Simulation summary

crystal, case, method, remark, thermodynamic charge-state transition energy (+1/0) measured from the valence band top of amorphous In₂O₃ [eV]
an In vacancy with added H near the interface of amorphous HfO2 on amorphous In2O3, 0.8 Å into the amorphous In2O3 from interface 1, HSE, one site in one model; a metastable level; this method missed its lab check, 1.03